Ta$_2$Te$_3$ (space group No. 12), (20$\bar{1}$) surface
functional: r2SCAN+rVV10
WF: 4.82 eV

Th$_3$B$_2$C$_3$ (space group No. 10), (110) surface
functional: PBEsol
WF: 2.72 eV

Ti5As3 (space group P63/mcm), (10-12) surface
functional: r²SCAN
WF: 3.95 eV

O-phase Ti$_2$NbAl, (110) surface
functional: r²SCAN
WF: 4.02 eV

Heusler Co$_2$MnSn, (311) surface
functional: r²SCAN
WF: 4.24 eV

La$_{12}$Ni$_6$Ga (space group No. 204), (321) surface, NSP calculation
functional: r²SCAN
WF: 2.82 eV

Ho4InS2 (space group Cmcm), (130) surface
functional: r2SCAN+rVV10
WF: 3.34 eV

FePt$_2$Be (space group No. 123), (101) surface
functional: r²SCAN
WF: 4.79 eV

Sc3In (space group Pm-3m), (111) surface
functional: r²SCAN
WF: 3.82 eV

MnFeGa (space group No. 194), (11$\bar{2}$0) surface
functional: r²SCAN
WF: 4.66 eV

Co$_2$GeP (space group No. 14), (100) surface, NSP calculation
functional: r²SCAN
WF: 4.85 eV

A15 Mo$_3$Ir, (110) surface
functional: LDA
WF: 4.59 eV

cubic Laves phase ThMg$_2$, (110) surface
functional: r²SCAN
WF: 3.61 eV

ErPtSi (space group Pnma), (201) surface
functional: r²SCAN
WF: 3.64 eV

MnGa$_2$ (space group No. 2), (210) surface
functional: r²SCAN
WF: 4.28 eV

LaFe$_2$H$_6$ (space group No. 191), (11$\bar{2}$3) surface
functional: r²SCAN
WF: 3.22 eV